Computed values

* Ti4Si2CN (P-3m1): PBEsol bulk modulus K 186 GPa
* NiRu3Si4 (R3, No. 146): PBEsol enthalpy of formation -0.66 eV per atom
* HfCu2Cs2Te4 (C222, No. 21): HSE06 theoretical band-gap energy 1.77 eV
* RhLi3H6 (C2/m, No. 12): vdW-DF2 directional harmonic mean hole mass ⟨1/mh*⟩⁻¹ 0.592 m_0
* CuSrAs (P63/mmc, No. 194): r²SCAN+rVV10 (remark: doubtful: it includes the strain energy of another functional's geometry) enthalpy of formation -0.95 eV per atom
* PdMoTiZr (P4mm, No. 99): LDA (remark: doubtful: it includes the strain energy of another functional's geometry) enthalpy of formation -0.40 eV per atom
* OsO4 (I-42m, No. 121): rev-vdW-DF2 C33 22.27 GPa, C44 10.22 GPa, Poisson's ratio from the Hill-averaged bulk and shear moduli 0.214
* Li8Zn (I4/mmm): r²SCAN (remark: doubtful: the k-mesh, or the interpolation on it, may be too coarse) near-Fermi-level density of states (DOS, window half-width ≈ 0.2 eV) 0.380 states/eV per atom